We ran r2SCAN+rVV10 on Au₃K₂CsSb₂ in R-3m, #166 and found that its magnetic moment per atom is 0.00 μB per atom.

We ran DFT-r2SCAN on potassium tetrahydroaluminate in P3, #143 and found that its magnetic moment per atom is 0.00 μB per atom.

When ZrCl in P-3m1 is calculated with rev-vdW-DF2, the magnetic moment per atom is 0.00 μB per atom.

When LiTc2B2 in P4/mbm is calculated with DFT-r2SCAN, the magnetic moment per atom is 0.00 μB per atom.

We ran rev-vdW-DF2 on AuCsCl₃ in I4/mcm, #140 and found that its magnetic moment per atom is 0.00 μB per atom.

When SnRuTi₂ in Fm-3m, #225 is calculated with DFT-PBE, the magnetic moment per atom is 0.00 μB per atom.

When Ge3SeS2 in Cmc21 is calculated with DFT-r2SCAN, the magnetic moment per atom is 0.00 μB per atom.

When NaB5C in I4/mmm is calculated with DFT-r2SCAN, the magnetic moment per atom is 0.00 μB per atom.

We ran HSE06+D3 on arsenic sulfoiodide in P2₁/c, #14 and found that its magnetic moment per atom is 0.00 μB per atom.

When K3AuS in Pm-3m is calculated with DFT-r2SCAN, the magnetic moment per atom is 0.00 μB per atom.

We ran DFT-HSE06 on calcite-type cadmium(II) carbonate and found that its magnetic moment per atom is 0.00 μB per atom.

We ran DFT-r2SCAN on Au₃Tm in Pmmn, #59 (remark: 4f moments left out) and found that its magnetic moment per atom is 0.00 μB per atom.

When beryllium selenate in I-4, #82 is calculated with DFT-r2SCAN, the magnetic moment per atom is 0.00 μB per atom.

We ran r2SCAN+rVV10 on AuNa₃Se₂ in R-3c, #167 and found that its magnetic moment per atom is 0.00 μB per atom.

When ScRa₂AsO₆ in Fm-3m, #225 is calculated with DFT-r2SCAN, the magnetic moment per atom is 0.00 μB per atom.

We ran DFT-r2SCAN on GaMnNi₂ in I4/mmm, #139 and found that its magnetic moment per atom is 1.18 μB per atom. When GaMnNi2 (L21, Fm-3m) is measured, the saturation moment per atom is 1.04 μB (spontaneous magnetisation at 4.2 or 5 K).